With r²SCAN+rVV10, we obtain for a neutral Ti vacancy in Ti2NbB4 (space group Immm) (35-atom cell, from the pure elements) a ΔEf of 5.2 eV.

Calculations on a neutral Mo vacancy in Mo6BiSe8 (space group R-3) (30-atom cell, from the pure elements) with DFT-PBEsol yield a ΔEf of 2.3 eV.